Computed values

compound & symmetry & method & result \\
\hline
Ca1 Ge6 Ru4 & #121 & r²SCAN & computed E$_g$ 0.00 eV \\
Cs1 K1 Se3 Si1 & #12 & r²SCAN+rVV10 & average electron effective mass 0.94 m_e \\
Eu1 F1 Mo1 O4 & #14 & r²SCAN & energy above hull (E$_{hull}$) 0.0 meV/atom; cohesive energy per atom 5.67 eV/atom; density 5.38 g cm⁻³ \\
Ge3 Nd1 Ni1 & #65 & r²SCAN & bulk modulus B$_0$ 103 GPa \\
Sc4GaS2 & Cmcm & r²SCAN & Im ε$_{inter}$ at ħω = 3 eV 8.9; Im ε$_{inter}$ at ħω = 5 eV 7.4 \\
Cu3 Ni2 Zn4 & #12 & r²SCAN & L* value 80; a* value 4; b* 6; CIELAB chroma C* 7 \\
Co12 Sc2 Si7 & #174 & r²SCAN & Fermi-level density of states 0.57 per eV per atom \\
Ba2 Mg1 Zn2 & #15 & r²SCAN & Mg NQCC (absolute value) 2.17 MHz; max. NQR freq. (Mg) 0.593 MHz; principal EFG component V$_{zz}$ at the Zn site 2.81 ×10²¹ V/m²; electric field gradient asymmetry η at the zinc nucleus 0.45; Zn NQCC (absolute value) 8.29 MHz; max. NQR freq. (Zn) 2.40 MHz \\
Be1 F6 Li2 Na1 & #15 & HSE & computed E$_g$ 4.00 eV \\
Br6 In2 Na3 Tl1 & #12 & r²SCAN+rVV10 & formation energy from the elements -1.26 eV/atom \\
Ba1 Cr1 O8 P2 & #147 & r²SCAN+U & average electron effective mass 2.30 m_e \\
H3 K1 O8 S2 & #14 & r²SCAN & K 3p orbital occupancy per atom 6.0; potassium 3p band centre (filled states only, valence band top at zero) -10.36 eV; H 1s orbital occupancy per atom 0.4; hydrogen 1s band centre (filled states only, valence band top at zero) -8.38 eV; S 3p orbital occupancy per atom 1.3; sulfur 3p band centre (filled states only, valence band top at zero) -6.27 eV \\
Ag1 S2 Tm1 & #109 & r²SCAN & hole effective mass in the ab plane 0.43 m_e; effective mass of holes in the c direction 3.5 m_e \\
Cs1 H1 I1 & #71 & r²SCAN+rVV10 shifted to the HSE06 gap & direct absorption onset at α = 1 μm⁻¹ 5.14 eV; computed absorption onset relative to the band gap 0.05 eV; direct absorption onset at α = 10 μm⁻¹ 5.41 eV; direct absorption coefficient at 589 nm 0.00 per μm; ideal solar cell efficiency for a 0.5 μm thick absorber with direct absorption only 0.0 % \\
Ba3 Cl8 Sn1 & #139 & r²SCAN+rVV10 & principal EFG component V$_{zz}$ at the Sn site 0.021 ×10²¹ V/m²; electric field gradient asymmetry η at the tin nucleus 0.00; principal EFG component V$_{zz}$ at the Cl site 3.36 ×10²¹ V/m²; electric field gradient asymmetry η at the chlorine nucleus 0.06; Cl NQCC (absolute value) 6.64 MHz; max. NQR freq. (Cl) 3.32 MHz \\
Gd2 O6 W1 & #13 & r²SCAN & valence-band separation E$_{v1}$ − E$_{v2}$ within the VBM spin channel 0.02 eV \\